When the reaction HfCl4 → HfCl3* + Cl* at a full inhibitor layer of aniline (bound by aniline → C6H6N* + ½ H2; 3.7 per nm²) on bare (110) face of copper (1.08 nm² surface unit cell) is calculated with r2SCAN+rVV10 (remark: not checked against measurements; the inhibitors move aside, over an unknown barrier), the ΔE, separated reactants → adsorbed products is -0.59 eV.
When the reaction HfCl4 → HfCl3* + Cl* at a full inhibitor layer of phenylphosphonic acid (bound by PhPO3H2 + OH* → PC6H5O3* + H* + H2O; 3.3 per nm²), less one molecule per cell, on amorphous HfO2 with 6.7 OH/nm² (1.19 nm² surface unit cell) is calculated with ωB97M-V//r2SCAN+rVV10 (remark: not checked against measurements; in the adsorbed product the ligand only bridges to the surface; one patch of a glass that a learned potential made), the ΔE, separated reactants → adsorbed products is -1.38 eV.
When the reaction C6H5S* + H2 → PhSH + H* at a full inhibitor layer of benzenethiol (bound by PhSH → C6H5S* + ½ H2; 2.8 per nm²) on bare TiN(100) (1.78 nm² cell) is calculated with r2SCAN+rVV10 (remark: this method missed its lab check on layers' densities and losses; other bonds change too), the reaction energy to the fully separated products, referenced to the separated reactants is 2.27 eV and the E_des of the gaseous product is 1.56 eV.
When the reaction [C4H9S]* + Zr(NMe2)4 → NMe2* + [C4H9S]Zr(NMe2)3 (Zr(NMe2)4 = tetrakis(dimethylamido)zirconium) at a full inhibitor layer of butanethiol (bound by BuSH + OH* → C4H9S* + H2O; 3.0 per nm²) on hydroxylated m-ZrO2(-111) surface (4.5 bridging OH/nm²) (1.33 nm² surface unit cell) is calculated with HSE06-D3(BJ)//r2SCAN+rVV10 (remark: not checked against measurements), the reaction energy to the fully separated products, referenced to the separated reactants is 0.88 eV.
When the reaction Hf(MeCp)2Me2 → Hf(MeCp)2Me* + Me* (Hf(MeCp)2Me2 = dimethylbis(methylcyclopentadienyl)hafnium) on bare (110) face of molybdenum (1.12 nm² surface unit cell) is calculated with r2SCAN+rVV10 (remark: not checked against measurements), the ΔE, separated reactants → adsorbed products is -2.73 eV.
When the reaction O-H* + Mn(iPr-amd)2 → O-Mn(iPr-amd)* + HiPr-amd (Mn(iPr-amd)2 = bis(N,N'-diisopropylacetamidinato)manganese) at a full inhibitor layer of (dimethylamino)trimethylsilane (bound by SiMe3(NMe2) + H* → SiC3H9* + C2H7N; 0.7 per nm²) on methyl-functionalized amorphous SiO2 (model of SiOCH) with 2.8 Si-CH3/nm² and 1.4 OH/nm² (1.45 nm² surface unit cell) is calculated with optB88-vdW//r2SCAN+rVV10 (remark: not checked against measurements; one patch of a glass that a learned potential made; the slab may have a lower form), the ΔE, separated reactants → adsorbed products is -1.94 eV and the reaction energy to the fully separated products, referenced to the separated reactants is 0.04 eV.
We ran RPBE//r2SCAN+rVV10 on the reaction C8H17S* + H2O → OctSH + OH* at a full inhibitor layer of 1-octanethiol (bound by OctSH → C8H17S* + ½ H2; 6.1 per nm²) on bare W(110) (1.48 nm² cell) (remark: r2SCAN+rVV10 missed its lab check on layers' densities and losses) and found that its ΔE, separated reactants → adsorbed products is 1.72 eV, its reaction energy to the fully separated products, referenced to the separated reactants is -0.83 eV, its overall energy change from isolated reactants to isolated products (with annealing of the surface) is -1.28 eV and its E_des of the gaseous product is -2.55 eV.
When the reaction Ru(tmm)(CO)3 → C7H5O3Ru* + H* (by C-H scission; Ru(tmm)(CO)3 = tricarbonyl(trimethylenemethane)ruthenium) at a full inhibitor layer of (tert-butyl)(dimethylamino)dimethylsilane (bound by SiMe2(tBu)(NMe2) → SiC8H20N* + ½ H2; 1.9 per nm²) on bare Ru(0001) (1.57 nm² cell) is calculated with r2SCAN+rVV10 (remark: not checked against measurements; the inhibitors move aside, over an unknown barrier), the ΔE, separated reactants → adsorbed products is -0.27 eV.